Simulation summary

- Hf4In2CN [P-3m1], neutral N vacancy: DFT (r2SCAN) change in net spin moment caused by a single vacancy 0.00 μ_B
- Tm4RuCd3 [#123], neutral thulium vacancy: DFT (r2SCAN) (remark: 4f moments left out) change in net spin moment caused by a single vacancy 0.00 μ_B
- OsSbTe [#14], neutral tellurium vacancy: r²SCAN+rVV10 change in net spin moment caused by a single vacancy 0.00 μ_B
- CaHf4N6 [#63], neutral nitrogen vacancy: DFT (r2SCAN) change in net spin moment caused by a single vacancy 0.00 μ_B
- Na2Ba2Mg15 [#166], neutral magnesium vacancy: r²SCAN+rVV10 change in net spin moment caused by a single vacancy 0.00 μ_B
- Sr3(AsO4)2 [#166], neutral oxygen vacancy: DFT (r2SCAN) change in net spin moment caused by a single vacancy 0.00 μ_B
- SrWN3 [#12], neutral nitrogen vacancy: DFT (r2SCAN) change in net spin moment caused by a single vacancy 1 μ_B
- LaMnSi2 [#63], neutral manganese vacancy: DFT (r2SCAN) change in net spin moment caused by a single vacancy 4.1 μ_B
- NaFe(SeO3)2 [#33], neutral iron vacancy: r²SCAN+U change in net spin moment caused by a single vacancy 6 μ_B
- MnIr4 [#87], neutral iridium vacancy: DFT (r2SCAN) change in net spin moment caused by a single vacancy 0.31 μ_B
- Na2AsS3 [#12], neutral sulfur vacancy: DFT (r2SCAN) change in net spin moment caused by a single vacancy 0.00 μ_B
- antiperovskite Sc3InN [#221], neutral nitrogen vacancy: DFT (r2SCAN) change in net spin moment caused by a single vacancy 1.96 μ_B